CaPtPdAl2 [P4/nmm], neutral Ca vacancy, 40-atom cell, from the pure elements by hybrid DFT (HSE06) (remark: doubtful: it includes the strain energy of another functional's geometry) -> formation energy 3.15 eV
AgCa2Ge3Zn4 [P-4m2], neutral Zn-on-Ca antisite (Zn_{Ca}), 30-atom host supercell, chemical potentials taken from the elemental phases by MACE-MPA-0 (machine-learned potential) -> formation energy 2.67 eV
RbSTl [R3m], neutral Tl-on-Rb antisite (Tl_{Rb}), 36-atom host supercell, chemical potentials taken from the elemental phases by AM05 (remark: doubtful: it includes the strain energy of another functional's geometry) -> formation energy 1.26 eV
B4MoNbTa2 [Amm2], neutral B vacancy (V_{B}) (site 1 of 3), 24-atom host supercell, chemical potentials taken from the elemental phases by DFT-PBEsol -> formation energy 2.46 eV
PdTiZn2 [F-43m], neutral Zn vacancy (V_{Zn}) (next to 4 Pd and 4 Zn), 32-atom host supercell, chemical potentials taken from the elemental phases by PET-MAD-S 1.6 (machine-learned potential) -> formation energy 1.75 eV
Al2I2La3 [P-1], neutral Al-on-I antisite (Al_{I}) (next to 5 La), 28-atom host supercell, chemical potentials taken from the elemental phases by OFR2 (remark: doubtful: it includes the strain energy of another functional's geometry) -> formation energy 3.80 eV
Ir6TaZr [P4/mmm], neutral Ir-on-Zr antisite (Ir_{Zr}), 32-atom host supercell, chemical potentials taken from the elemental phases by hybrid DFT (HSE06) (remark: doubtful: it includes the strain energy of another functional's geometry) -> formation energy 5.01 eV
Cd2MgS3 [P3m1], neutral Cd vacancy (V_{Cd}) (site 1 of 2), 24-atom host supercell, chemical potentials taken from the elemental phases by WC (remark: doubtful: it includes the strain energy of another functional's geometry) -> formation energy 4.30 eV
Ca4PSn [P4/mmm], neutral P vacancy (V_{P}), 24-atom host supercell, chemical potentials taken from the elemental phases by hybrid DFT (HSE06) (remark: doubtful: it includes the strain energy of another functional's geometry) -> formation energy 4.11 eV
Pt2Se8SnTa [Pm], neutral Ta interstitial (Ta_{i}), 24-atom host supercell, chemical potentials taken from the elemental phases by rVV10 -> formation energy 0.45 eV
AlAsIn5P5 [Cm], neutral Al-on-In antisite (Al_{In}) (site 5 of 5), 36-atom host supercell, chemical potentials taken from the elemental phases by optB88-vdW (remark: doubtful: it includes the strain energy of another functional's geometry) -> formation energy -0.98 eV
elpasolite Cs2NaBiF6 [Fm-3m], neutral F vacancy, 30-atom cell, from the pure elements by DFT (r2SCAN) -> formation energy 5.33 eV
Mo3P8Ta3W2 [Pm], neutral W-on-Ta antisite (W_{Ta}) (site 2 of 3), 32-atom host supercell, chemical potentials taken from the elemental phases by PET-MAD-S 1.6 (machine-learned potential) -> formation energy 1.17 eV
Nb2MoCN2 [P3m1], neutral Mo vacancy, 24-atom cell, from the pure elements by WC (remark: doubtful: it includes the strain energy of another functional's geometry) -> formation energy 5.52 eV
Nb2S7TeW2 [P1], neutral Nb vacancy (V_{Nb}) (4-fold site), 24-atom host supercell, chemical potentials taken from the elemental phases by optB86b-vdW (remark: doubtful: it includes the strain energy of another functional's geometry) -> formation energy 4.38 eV
MgS3Te3Zn5 [P3m1], neutral S vacancy (V_{S}) (site 1 of 3), 36-atom host supercell, chemical potentials taken from the elemental phases by DFT-PBEsol -> formation energy 3.46 eV